Computed values

r²SCAN+rVV10 predicts that C8H7CuIN3 (P-1) has a second-order elastic constant C24 of -0.5 GPa, a second-order elastic constant C25 of 2.0 GPa, a second-order elastic constant C26 of -2.3 GPa, a second-order elastic constant C34 of 1.6 GPa, a second-order elastic constant C35 of 0.9 GPa and a second-order elastic constant C36 of 4.6 GPa. r²SCAN+rVV10 predicts that K2S (Fm-3m) has a second-order elastic constant C11 of 36.0 GPa, a second-order elastic constant C12 of 13.9 GPa and a second-order elastic constant C44 of 9.0 GPa.